DFT results

Q: What does r2SCAN+rVV10 give for wurtzite AlN doped with 8.33% Lu on the cation sites ((0001)-oriented film at -1% biaxial strain, single Al44Lu4N48 special quasirandom structure)?
A: The average effective coordination number of Al is 4.0, the average length of bonds to Al is 1.888 Å, the average effective coordination number of Lu is 4.0, the average length of bonds to Lu is 2.125 Å, the average effective coordination number of N is 3.9 and the average length of bonds to N is 1.896 Å.

Task: estimate the r2SCAN+rVV10 result for Nd-doped zinc-blende AlN (16.7% of cations replaced) (relaxed lattice parameters and positions (zero stress), one Al40Nd8N48 SQS, no configurational averaging).
Answer: average effective coordination number of Al 4.0, average length of bonds to Al 1.912 Å, average effective coordination number of Nd 4.0, average length of bonds to Nd 2.289 Å, average effective coordination number of N 3.5 and average length of bonds to N 1.924 Å

Q: What does r2SCAN+rVV10 give for wurtzite AlN with Ca on 16.7% of the cation sites and Si on 16.7% of the cation sites ((0001) film at +2% biaxial strain, one quasi-random Al32Ca8Si8N48 cell)?
A: The average effective coordination number of Al is 3.8, the average length of bonds to Al is 1.909 Å, the average effective coordination number of Ca is 4.1, the average length of bonds to Ca is 2.277 Å, the average effective coordination number of Si is 3.8 and the average length of bonds to Si is 1.783 Å.

Q: What does r2SCAN+rVV10 give for Mg/Si co-substituted wurtzite AlN with cation-site fractions of 4.17% Mg and 4.17% Si (relaxed lattice parameters and positions (zero stress), one Al44Mg2Si2N48 SQS, no configurational averaging)?
A: The average effective coordination number of Al is 4.0, the average length of bonds to Al is 1.888 Å, the average effective coordination number of Mg is 4.0, the average length of bonds to Mg is 2.028 Å, the average effective coordination number of Si is 4.0 and the average length of bonds to Si is 1.774 Å.

Q: What does r2SCAN+rVV10 give for wurtzite Al0.67Sc0.33N co-doped with Be on 2.08% of cation sites and O on 2.08% of anion sites (relaxed lattice parameters and positions (zero stress), one Al31Sc16BeN47O SQS, no configurational averaging)?
A: The average effective coordination number of Al is 4.0, the average length of bonds to Al is 1.906 Å, the average effective coordination number of Sc is 4.0, the average length of bonds to Sc is 2.070 Å, the average effective coordination number of Be is 3.0 and the average length of bonds to Be is 1.719 Å.

Task: estimate the r2SCAN+rVV10 result for Zn/Zr co-substituted wurtzite AlN with cation-site fractions of 8.33% Zn and 8.33% Zr ((0001)-oriented film at +3% biaxial strain, single Al40Zn4Zr4N48 special quasirandom structure).
Answer: average effective coordination number of Al 4.0, average length of bonds to Al 1.921 Å, average effective coordination number of Zn 4.0, average length of bonds to Zn 2.071 Å, average effective coordination number of Zr 4.1 and average length of bonds to Zr 2.084 Å

Task: estimate the r2SCAN+rVV10 result for scandium-doped AlN, hexagonal BN-like polymorph with planarity enforced, 41.7% cation-site doping (wz (0001) in-plane lattice, ε∥ = 0%, 1 SQS, Al28Sc20N48).
Answer: average effective coordination number of Al 3.7, average length of bonds to Al 1.880 Å, average effective coordination number of Sc 4.4, average length of bonds to Sc 2.052 Å, average effective coordination number of N 3.8 and average length of bonds to N 1.940 Å

Q: What does r2SCAN+rVV10 give for zinc blende Al0.67Sc0.33N with In on 4.17% of the cation sites (stress-free, one quasi-random Al30Sc16In2N48 cell)?
A: The average effective coordination number of Al is 4.0, the average length of bonds to Al is 1.912 Å, the average effective coordination number of Sc is 4.0, the average length of bonds to Sc is 2.075 Å, the average effective coordination number of In is 4.0 and the average length of bonds to In is 2.131 Å.